Computed values

[DD-PBE0 on HSE06 geometries] 4H-SiC, complex of a Ti atom occupying a Si lattice site and N at an interstitial site (Ti_Si–N_i), 4H polytype, charge 0, spin 1/2, on the quasi-cubic site of Si, about Cs symmetry, nucleus: Si with 1 N at 1.67 Å and 3 C at 1.85 to 1.86 Å, 1.67 Å from the atom with the most spin (remark: the isotropic part lacks core polarization): isotropic ²⁹Si hyperfine coupling a = 18.8 MHz, axial ²⁹Si hyperfine coupling b (A∥ = a + 2b) = 0.28 MHz
[DD-PBE0 on HSE06 geometries] β-Si3N4, Ir at an interstitial site (Ir_i), charge +2, spin 1/2, about Ci symmetry, nucleus: Si with 4 N at 1.70 to 1.78 Å, 2.84 Å from the atom with the most spin, mean of 2 alike (remark: the isotropic part lacks core polarization): isotropic ²⁹Si hyperfine coupling a = 2.69 MHz, axial ²⁹Si hyperfine coupling b (A∥ = a + 2b) = -0.56 MHz
[hybrid DFT (HSE06)] Si, complex of a substitutional Al impurity and a substitutional Au impurity (Al_Si–Au_Si), charge 0, spin 1, about C3v symmetry, nucleus: Si with 4 Si at 2.35 to 2.36 Å, 7.73 Å from the atom with the most spin, mean of 6 alike (remark: the ground state is unsure; the isotropic part lacks core polarization): isotropic ²⁹Si hyperfine coupling a = -2.68 MHz, axial ²⁹Si hyperfine coupling b (A∥ = a + 2b) = -0.95 MHz
[PBEsol on HSE06 geometries] α-quartz SiO2 (P3221, #154), complex of a B atom occupying a Si lattice site and K at an interstitial site (B_Si–K_i), charge +1, spin 1/2, about C1 symmetry, nucleus: Si with 4 O at 1.59 to 1.65 Å, 1.65 Å from the atom with the most spin (remark: the isotropic part lacks core polarization): isotropic ²⁹Si hyperfine coupling a = 35.8 MHz, axial ²⁹Si hyperfine coupling b (A∥ = a + 2b) = -0.79 MHz